According to MS2, monoclinic NiCoRuVSi₈ [Cm] (remark: doubtful: it includes the strain energy of another functional's geometry) has a mixing enthalpy with respect to C2/m Ru₂CoNiSi₈ and C2/m V₂CoNiSi₈ of 18.27 meV/atom.